Calculated properties

a-InGaZnO₄ (6.9 OH/nm²), N atom (in C8H25N4Zr; bonded to H, 2 C and Zr) of reacted Zr(NMe2)4 (turned into C8H25N4Zr (with H from the slab, on Ga and O)), adsorbate coverage of 0.86 per nm² by r2SCAN ΔSCF on r2SCAN+rVV10 geometries (remark: its lab check passed, but had no case like this; one small patch, and a learned potential made the glass; the surface is metastable, as it has a lower form; other products may be lower) -> BE(N 1s) relative to E_vac of the surface prior to adsorption (single-line experimental calibration) 404.84 eV
the reaction RhO(hfac)* → Rh(hfac)* + O* on Rh(111), hfac: hexafluoroacetylacetonate by optB88-vdW//rev-vdW-DF2 (remark: the same calculation in rev-vdW-DF2 missed its lab check) -> activation energy (Ea) relative to the adsorbed reactant state 0.52 eV
regular In-O bond near the a-Al₂O₃/a-InGaZnO₄ interface, 3.3 Å into the amorphous InGaZnO4 from interface 2, total charge 0, reaction: In-O + NH3 → In-NH2 + H-O by HSE06 (remark: one path at one site in one model; not checked against measurements) -> activation energy of the forward reaction 0.97 eV, barrier height for the reverse reaction 0.51 eV, total-energy change from initial to final state 0.45 eV
amorphous SiO₂ with a surface OH density of 4.1 nm⁻², band of the rock of CH3 bonded to N (the higher in wavenumber of 2 such; 3 modes per cell) at the reacting site before the step O-H* + O-Hf(NEtMe)3* → (O)2Hf(NEtMe)2* + HNEtMe (earlier: Hf(NEtMe)4 binds at O-H and loses NEtMe as HNEtMe), cell area 1.5 nm² by PBEsol (remark: such values missed their lab check in r2SCAN+rVV10; one small patch, and a learned potential made the glass) -> intensity-weighted band center in the harmonic approximation 1208 1/cm
HfO₂(1̄11) (monoclinic, hydroxylated, terminal OH 2.3/nm², bridging OH 2.3/nm²), band of the bend of OH bonded to two Hf (the highest in wavenumber of 3 such; one mode per cell) at the reacting site after the step O-H* + MoO2Cl2 → O-MoO2Cl* + HCl, cell area 1.3 nm² by rev-vdW-DF2 (remark: such values missed their lab check in r2SCAN+rVV10; the product may have lower forms) -> wave number (harmonic) 1026 1/cm
CF on H-covered Ru(0001) (θ_H = 1 ML, fcc hollows), coverage 0.99 per nm², reacted: CHF (with H from the surface, on Ru) by RPBE (remark: not checked against measurements; other products may be lower) -> energy of reactive adsorption from the gas phase, negative for exothermic adsorption -3.61 eV
the gas-phase dissociative electron attachment e⁻ + PH2(OiPr) → PH2⁻ + OiPr by r2SCAN-D4//ωB97X-D3(BJ) (remark: not checked against measurements) -> minimum energy thermochemically required for the reaction at 0 K 1.98 eV
the gas-phase dissociative electron attachment e⁻ + CH2OMe → CH3OCH⁻ + H, parent molecule: methoxymethyl radical by r2SCAN-D4//ωB97X-D3(BJ) (remark: not checked against measurements) -> minimum energy thermochemically required for the reaction at 0 K 3.72 eV
O-site vacancy in the amorphous phase of Ga₂O₃, simulation cell of 180 atoms, sample ID 2 by HISS + transition-state theory with r2SCAN prefactors (remark: a learned potential made the glass; not checked against measurements) -> log10 D (cm²/s) at 100 °C, q = +2 -26.6, log10 D (cm²/s) at 200 °C, q = +2 -21.4, log10 D (cm²/s) at 300 °C, q = +2 -18.0, log10 D (cm²/s) at 400 °C, q = +2 -15.7
H-covered Si(110), reaction H* + H* → H2(g) (recombinative desorption) at two top atoms that surface each other across a trough (Si-H and Si-H), 1.25 nm² surface cell by transition-state theory on HSE06-D3(BJ)//r2SCAN+rVV10 (remark: r2SCAN+rVV10 missed its lab check on barriers) -> log10 k (k in s⁻¹) at 400 °C -2.8, log10 k (k in s⁻¹) at 600 °C 1.2, log10 k (k in s⁻¹) at 800 °C 3.7, log10 k (k in s⁻¹) at 1000 °C 5.5
ZrO2 in P42/nmc, interstitial K by r2SCAN -> K–O nearest-neighbour bond length for charge 0 2.33 Å
α-germanium, S_Ge defect, q = +1, 1 unpaired spin by PBEsol (remark: from a small supercell, whose images affect the defect strongly; the host's gap nearly or wholly closes in this functional; sensitive to a small gap between the defect's levels) -> on-site spring constant k_min of sulfur in the most compliant direction 4.1 eV/Å², intermediate principal value of the onsite force-constant tensor Φii of the sulfur atom 4.1 eV/Å², on-site force constant of S along the stiffest direction 5.2 eV/Å²
alpha-As2Te3 in C2/m, C on As's site, on the 4i site with 3 Te neighbours at a mean 2.67 Å by r2SCAN+rVV10 with HSE06 band edges (remark: a lower state may be missing; a charge may not be stable; this method missed its lab check) -> lowest stable charge state q -1 e
5-atom palladium nucleus on the clean TiN(100) surface, lowest total energy among the structures sampled, no cluster-surface reaction by RPBE (remark: the same calculation in r2SCAN+rVV10 missed its lab check; this method wrongly makes the bulk metal magnetic) -> excess energy per atom relative to the bulk metal 0.64 eV
4H-SiC in P63mc, interstitial C next to interstitial O, 4H polytype, charge -1, spin 1/2, about Cs symmetry, nucleus: C with 1 C at 1.41 Å and 2 Si at 1.76 to 1.82 Å, part of the defect and with the most spin by r2SCAN on HSE06 geometries -> atomic spin population (Voronoi partitioning) 0.577 electrons
beta-silicon nitride, V_N–Si_N, N sites: CN = 3 to Si, d_avg = 1.73 Å, and CN = 3 to Si, d_avg = 1.74 Å, M = 0 μB (q = +2), 1 μB (q = +1), metastable at q = +1 by HISS (remark: such values missed their lab check) -> structural relaxation energy of the q = +2 state from the atomic positions of the q = +1 state 1.00 eV, Huang–Rhys factor on the q = +2 potential energy surface, starting from the q = +1 structure 21, effective phonon energy at charge +2, +2/+1 configuration coordinate 40 meV, structural relaxation energy of the q = +1 state from the atomic positions of the q = +2 state 1.01 eV, Huang–Rhys factor on the q = +1 potential energy surface, starting from the q = +2 structure 21, effective phonon energy at charge +1, +2/+1 configuration coordinate 41 meV